DFT results

formula & system & functional & remark & result \\
\hline
hydroxylated monoclinic HfO2(-111), with 2.3 terminal OH and 2.3 bridging OH per nm² & reaction [C6H6N]* + HfCl4 → Cl* + [C6H6N]HfCl3 at a full inhibitor layer of aniline (bound by aniline + OH* → C6H6N* + H2O; 4.6 per nm²), less one molecule per cell,, 1.31 nm² cell & r2SCAN+rVV10 & not checked against measurements & reaction energy (from the separated reactants to the adsorbed products) -0.75 eV; reaction energy (from the separated reactants to the separated products) 0.42 eV \\
β-Si3N4(0001) with 6.0 OH and 6.0 NH per nm² & reaction N-H* + Ru(C6H6)(chd) → N-Ru(chd)(C6H6·H)* (Ru(C6H6)(chd) = (benzene)(1,3-cyclohexadiene)ruthenium), 1.50 nm² cell & ωB97M-V//r2SCAN+rVV10 & not checked against measurements; other bonds change too; the path runs on past a lower product; the slab has a lower form & reaction energy (from the separated reactants to the adsorbed products) 2.32 eV \\
bare Cu(111) & reaction Ru(tmm)(CO)3 → Ru(CO)3* + tmm* (Ru(tmm)(CO)3 = tricarbonyl(trimethylenemethane)ruthenium) at a full inhibitor layer of 1,3-diisopropylimidazol-2-ylidene (bound by IiPr → IiPr*; 1.3 per nm²), 1.48 nm² cell & r2SCAN+rVV10 & not checked against measurements & reaction energy (from the separated reactants to the adsorbed products) -0.73 eV \\
clean (100)-oriented TiN surface & reaction Mo(CO)6 → Mo(CO)5* + CO* at a full inhibitor layer of acetic acid (bound by AcOH → C2H3O2* + ½ H2; 5.6 per nm²), less one molecule per cell,, 1.78 nm² periodic slab model & r2SCAN+rVV10 & not checked against measurements & reaction energy (from the separated reactants to the adsorbed products) -0.49 eV \\
H-terminated Si(100)-(2×1), one H per surface dimer atom & reaction Si-H* + Mo(NtBu)2(NMe2)2 → Si-Mo(NtBu)2(NMe2)* + HNMe2 (Mo(NtBu)2(NMe2)2 = bis(tert-butylimido)bis(dimethylamido)molybdenum), 2.36 nm² periodic slab model & optB88-vdW//r2SCAN+rVV10 & not checked against measurements & reaction energy (from the separated reactants to the separated products) -0.58 eV \\
clean (110) facet of W & reaction SiH3(NiPr2) → SiH3* + NiPr2* (SiH3(NiPr2) = (diisopropylamino)silane) at a full inhibitor layer of aniline (bound by aniline → C6H6N* + ½ H2; 2.7 per nm²), 1.48 nm² periodic slab model & optB88-vdW//r2SCAN+rVV10 & not checked against measurements; other bonds change too; the inhibitors move aside, over an unknown barrier & reaction energy (from the separated reactants to the adsorbed products) 0.68 eV \\
clean (110) facet of Mo & reaction MoF6 → MoF4* + F* + F* at a full inhibitor layer of bis(dimethylamino)dimethylsilane (bound by SiMe2(NMe2)2 → SiC6H17N2* + ½ H2; 2.0 per nm²), 1.54 nm² periodic slab model & rev-vdW-DF2//r2SCAN+rVV10 & not checked against measurements; its electronic state is in doubt; the inhibitors move aside, over an unknown barrier & reaction energy (from the separated reactants to the adsorbed products) -3.40 eV \\
disordered RuO2 layer on Ru(0001), with 3.8 OH per nm² (a model of ruthenium's native oxide), carrying the product of MoCl5 → MoCl4* + Cl* & reaction MoCl4* + H2 → MoHCl3* + HCl, 1.57 nm² cell & r2SCAN+rVV10 & not checked against measurements; one patch of a glass that a learned potential made; the precursor's own reaction is doubtful & reaction energy (from the separated reactants to the adsorbed products) 0.76 eV; reaction energy (from the separated reactants to the separated products) 1.53 eV; desorption energy of the gaseous product 0.77 eV \\
α-cristobalite SiO2(101) with 4.9 Si-H per nm² & reaction Si-H* + Mo(PhEt)2 → Si-Mo(PhEt)(PhEt·H)* (Mo(PhEt)2 = bis(ethylbenzene)molybdenum), 1.63 nm² cell & rev-vdW-DF2//r2SCAN+rVV10 & not checked against measurements; the path runs on past a lower product & reaction energy (from the separated reactants to the adsorbed products) 0.86 eV \\
Mo native oxide, modeled as a-MoO$_{3}$ with 4.1 OH/nm² & reaction O-[C6H11]* + Hf(NMe2)4 → O-Hf(NMe2)3* + [C6H11]NMe2 (Hf(NMe2)4 = tetrakis(dimethylamido)hafnium) at a full inhibitor layer of 3-hexyne (bound by hexyne + H* → C6H11*; 2.7 per nm²), less one molecule per cell,, 1.46 nm² periodic slab model & r2SCAN+rVV10 & not checked against measurements; one patch of a glass that a learned potential made & reaction energy (from the separated reactants to the adsorbed products) -1.68 eV; reaction energy (from the separated reactants to the separated products) -1.48 eV \\
wurtzite-type CoO(0001) surface with a bridging OH coverage of 5.7 nm⁻² (model of the native oxide of Co) & reaction [C4H9O3P]H* + Ru(EtCp)2 → [C4H9O3P]Ru(EtCp)* + EtCpH (Ru(EtCp)2 = bis(ethylcyclopentadienyl)ruthenium) at a full inhibitor layer of butylphosphonic acid (bound by BuPO3H2 → PC4H10O3* + H*; 2.8 per nm²), 1.40 nm² periodic slab model & optB88-vdW//r2SCAN+rVV10 & not checked against measurements; this method nearly closes the oxide's gap & reaction energy (from the separated reactants to the adsorbed products) -0.40 eV \\
amorphous WO3 with 4.1 OH per nm² (a model of tungsten's native oxide), carrying the product of O-H* + Ru(dmbd)(CO)3 → O-Ru(CO)3(dmbd·H)* & reaction Ru(CO)3(dmbd·H)* + H2 → RuH(CO)3* + dmbd·H2, 1.46 nm² periodic slab model & r2SCAN+rVV10 & not checked against measurements; one patch of a glass that a learned potential made; the gaseous product is hardly bound there & reaction energy (from the separated reactants to the adsorbed products) 0.36 eV \\
amorphous Al2O3 with 7.2 F per nm² & reaction [C6H7N]* + HfCl4 → [C6H7N]·HfCl4 at a full inhibitor layer of aniline (bound by aniline → aniline*; 0.9 per nm²), 1.11 nm² cell & ωB97M-V//r2SCAN+rVV10 & not checked against measurements; one patch of a glass that a learned potential made; the slab has a lower form & reaction energy (from the separated reactants to the separated products) 1.16 eV \\
Ru(0001) with a (2×2) overlayer of 0.25 ML O in hcp hollow sites & reaction MoCl5 → MoCl4* + Cl*, 1.01 nm² periodic slab model & r2SCAN+rVV10 & not checked against measurements & reaction energy (from the separated reactants to the adsorbed products, with the surface annealed) -4.85 eV \\
pristine cubic TaN(100), distorted & reaction hexyne → C6H10* (in which its C bonds to the surface's N; hexyne = 3-hexyne), 1.54 nm² periodic slab model & r2SCAN+rVV10 & not checked against measurements; a structure isn't fully relaxed; the ideal slab's distortion is peculiar to this cell & reaction energy (from the separated reactants to the adsorbed products, with the surface annealed) -2.33 eV \\